DFT results

Ir(cod)Cp adsorbed on Ir(211) precovered with 5.5 H per nm², 1.82 nm² cell, cod: 1,5-cyclooctadiene / optB88-vdW//rev-vdW-DF2 (remark: the same calculation in rev-vdW-DF2 missed its lab check on clean surfaces) / formation energy (against Ir(cod)Cp(g)): -2.31 eV / change in adsorption energy from the clean surface (positive if weaker): 1.65 eV
CH₂CH₂I adsorbed on Mo(110) with a precoverage of 3.6 PF₃ nm⁻², 1.12 nm² cell / RPBE//rev-vdW-DF2 (remark: the same calculation in rev-vdW-DF2 missed its lab check on clean surfaces) / formation energy (against CH4(g), HI(g) and H2(g)): 1.44 eV
BH2 adsorbed on Rh(211) precovered with 5.6 Cl per nm², 1.07 nm² cell / optB88-vdW//rev-vdW-DF2 (remark: the same calculation in rev-vdW-DF2 missed its lab check on clean surfaces) / formation energy (against BH3(g) and H2(g)): -1.56 eV / change in adsorption energy from the clean surface (positive if weaker): 0.77 eV
HCO adsorbed on Ru(0001) precovered with 11.8 F per nm², 1.02 nm² cell / optB88-vdW//rev-vdW-DF2 (remark: the same calculation in rev-vdW-DF2 missed its lab check on clean surfaces) / formation energy (against CH4(g), H2O(g) and H2(g)): 2.02 eV